Compound; Space group; Functional; Remark; Result
intermetallic V7Cr; P-4m2, tetragonal; SevenNet-0 (machine-learned potential); -; "G_Hill 40.36 GPa; VRH Young's modulus 113.4 GPa; maximum zone-centre phonon frequency ω_max of the modelled cell 360.4 1/cm; ΔE_mix vs. Pm-3n Cr and Pm-3n V -54.20 meV/atom; ν_VRH 0.405; longitudinal sound velocity v_l (polycrystalline) 6.293 km s⁻¹"
Mg4Te5O3; R3, rhombohedral; DFT (PBEsol); -; "G_Hill 16.80 GPa; VRH Young's modulus 45.99 GPa; maximum zone-centre phonon frequency ω_max of the modelled cell 417.5 1/cm; ν_VRH 0.368; longitudinal sound velocity v_l (polycrystalline) 3.836 km s⁻¹; polycrystalline shear wave velocity 1.751 km s⁻¹"
KRbZrClI3Br2; P1, triclinic; PET-OMat-S (machine-learned potential); -; "G_Hill 2.24 GPa; VRH Young's modulus 5.74 GPa; maximum zone-centre phonon frequency ω_max of the modelled cell 284.7 1/cm; ν_VRH 0.282; longitudinal sound velocity v_l (polycrystalline) 1.450 km s⁻¹; polycrystalline shear wave velocity 0.799 km s⁻¹"
AcZn2PAsN3; Cm, monoclinic; PET-OMat-S (machine-learned potential); -; "G_Hill 25.39 GPa; VRH Young's modulus 67.73 GPa; maximum zone-centre phonon frequency ω_max of the modelled cell 923.7 1/cm; ν_VRH 0.334; longitudinal sound velocity v_l (polycrystalline) 3.915 km s⁻¹; polycrystalline shear wave velocity 1.955 km s⁻¹"
beryllium mercury sulfide (BeHg3S4); I-42m, tetragonal; PET-OMat-S (machine-learned potential); -; "G_Hill 24.09 GPa; VRH Young's modulus 63.50 GPa; single-crystal elastic constant C11 78.55 GPa; single-crystal elastic constant C12 47.47 GPa; single-crystal elastic constant C13 48.58 GPa; single-crystal elastic constant C33 77.07 GPa"
intermetallic W4Rh; I4/m, tetragonal; PET-OMAD-S (machine-learned potential); -; "G_Hill 96.21 GPa; VRH Young's modulus 260.4 GPa; single-crystal elastic constant C11 412.0 GPa; single-crystal elastic constant C12 201.8 GPa; single-crystal elastic constant C13 264.9 GPa; single-crystal elastic constant C33 380.8 GPa"
intermetallic Hf2MoIn; P4/mmm, tetragonal; PET-OMat-S (machine-learned potential); -; "G_Hill 56.10 GPa; VRH Young's modulus 145.0 GPa; single-crystal elastic constant C11 196.3 GPa; single-crystal elastic constant C12 90.59 GPa; single-crystal elastic constant C13 87.31 GPa; single-crystal elastic constant C33 141.2 GPa"
rock-salt indium nitride; -; r2SCAN meta-GGA; -; "G_Hill 109.4 GPa; VRH Young's modulus 274.4 GPa; single-crystal elastic constant C11 293.5 GPa; single-crystal elastic constant C12 132.2 GPa; single-crystal elastic constant C44 134.2 GPa; maximum zone-centre phonon frequency ω_max of the modelled cell 501.6 1/cm"
barium palladium platinum germanide (Ba2PdPtGe6); Amm2, orthorhombic; MACE-MPA-0 (machine-learned potential); -; "G_Hill 32.20 GPa; VRH Young's modulus 83.55 GPa; ν_VRH 0.297; longitudinal sound velocity v_l (polycrystalline) 3.855 km s⁻¹; polycrystalline shear wave velocity 2.070 km s⁻¹; Θ_D (elastic) 244.3 K"
Hf4Al2CN; P-3m1; PET-MAD-S 1.6 (machine-learned potential); -; "G_Hill 115.8 GPa; VRH Young's modulus 272.8 GPa; single-crystal elastic constant C11 291.0 GPa; single-crystal elastic constant C12 52.11 GPa; single-crystal elastic constant C13 77.04 GPa; single-crystal elastic constant C33 273.3 GPa"
MgCu3B; P63/mmc; PET-OMAD-S (machine-learned potential); -; "G_Hill 58.01 GPa; VRH Young's modulus 150.8 GPa; single-crystal elastic constant C11 191.3 GPa; single-crystal elastic constant C12 100.8 GPa; single-crystal elastic constant C13 84.46 GPa; single-crystal elastic constant C33 211.0 GPa"
scandium indium tungsten oxide (ScInWO6); P-31c, trigonal; MACE-MPA-0+D3(BJ) (machine-learned potential); -; "G_Hill 71.50 GPa; VRH Young's modulus 186.1 GPa; single-crystal elastic constant C11 298.0 GPa; single-crystal elastic constant C12 139.1 GPa; single-crystal elastic constant C13 105.2 GPa; single-crystal elastic constant C33 177.7 GPa"
Ba5Sb2OTe; P4/mmm, tetragonal; MACE-MPA-0 (machine-learned potential); -; "G_Hill 17.81 GPa; VRH Young's modulus 45.07 GPa; single-crystal elastic constant C11 60.06 GPa; single-crystal elastic constant C12 18.22 GPa; single-crystal elastic constant C13 16.91 GPa; single-crystal elastic constant C33 63.76 GPa"
Sc2TiN3; I4/mmm; SevenNet-l3i5 (machine-learned potential); -; "G_Hill 136.5 GPa; VRH Young's modulus 341.5 GPa; single-crystal elastic constant C11 403.4 GPa; single-crystal elastic constant C12 150.8 GPa; single-crystal elastic constant C13 128.8 GPa; single-crystal elastic constant C33 429.7 GPa"
ordered PbS0.75Se0.25; C2/m, monoclinic; PET-OMat-S (machine-learned potential); -; "G_Hill 25.24 GPa; VRH Young's modulus 64.67 GPa; ν_VRH 0.281; longitudinal sound velocity v_l (polycrystalline) 3.325 km s⁻¹; polycrystalline shear wave velocity 1.835 km s⁻¹; Θ_D (elastic) 200.9 K"
Ti2N2O; Cmc2_1, orthorhombic; DFT (PBEsol); -; "G_Hill 28.01 GPa; VRH Young's modulus 77.07 GPa; ν_VRH 0.376; longitudinal sound velocity v_l (polycrystalline) 7.020 km s⁻¹; polycrystalline shear wave velocity 3.130 km s⁻¹"
barium strontium copper oxide (BaSrCu4O6); C2/m, monoclinic; MACE-MPA-0 (machine-learned potential); -; "G_Hill 42.30 GPa; VRH Young's modulus 108.2 GPa; maximum zone-centre phonon frequency ω_max of the modelled cell 558.5 1/cm; SrCu2O3–BaCu2O3 mixing energy (Cmmm endmembers as reference) 10.90 meV/atom; ν_VRH 0.279; longitudinal sound velocity v_l (polycrystalline) 5.051 km s⁻¹"
lutetium zinc carbide (Lu2ZnC); P6_3/mmc, hexagonal; PET-OMat-S (machine-learned potential); -; "G_Hill 32.95 GPa; VRH Young's modulus 85.46 GPa; single-crystal elastic constant C11 146.4 GPa; single-crystal elastic constant C12 48.53 GPa; single-crystal elastic constant C13 43.28 GPa; single-crystal elastic constant C33 88.09 GPa"
intermetallic CoNiCuAl2; P3m1, trigonal; PET-OMat-S (machine-learned potential); -; "G_Hill 54.87 GPa; VRH Young's modulus 145.1 GPa; single-crystal elastic constant C11 218.2 GPa; single-crystal elastic constant C12 110.7 GPa; single-crystal elastic constant C13 75.27 GPa; single-crystal elastic constant C33 265.2 GPa"
H2Ba2SOI2; Cm, monoclinic; rVV10; -; "G_Hill 9.02 GPa; VRH Young's modulus 24.36 GPa; ν_VRH 0.350; longitudinal sound velocity v_l (polycrystalline) 2.954 km s⁻¹; polycrystalline shear wave velocity 1.417 km s⁻¹"
copper hafnium telluride (Cu4HfTe4); I-42m, tetragonal; PET-OMAD-S (machine-learned potential); -; "G_Hill 26.12 GPa; VRH Young's modulus 68.04 GPa; single-crystal elastic constant C11 80.58 GPa; single-crystal elastic constant C12 40.73 GPa; single-crystal elastic constant C13 45.83 GPa; single-crystal elastic constant C33 92.98 GPa"
Bi4TeSO12; C222, orthorhombic; MACE-MPA-0+D3(BJ) (machine-learned potential); doubtful: the cell is unstable against strain in DFT; "G_Hill 33.49 GPa; VRH Young's modulus 92.53 GPa; ν_VRH 0.382; longitudinal sound velocity v_l (polycrystalline) 4.749 km s⁻¹; polycrystalline shear wave velocity 2.077 km s⁻¹; Θ_D (elastic) 288.9 K"
intermetallic Co2AgAl; P3m1, trigonal; SevenNet-l3i5 (machine-learned potential); -; "G_Hill 38.56 GPa; VRH Young's modulus 108.0 GPa; single-crystal elastic constant C11 214.4 GPa; single-crystal elastic constant C12 143.3 GPa; single-crystal elastic constant C13 157.9 GPa; single-crystal elastic constant C33 298.5 GPa"
intermetallic CoPt2Ni2; I4mm, tetragonal; EAM (force field); -; "G_Hill 56.34 GPa; VRH Young's modulus 154.5 GPa; single-crystal elastic constant C11 293.0 GPa; single-crystal elastic constant C12 145.7 GPa; single-crystal elastic constant C13 182.5 GPa; single-crystal elastic constant C33 211.1 GPa"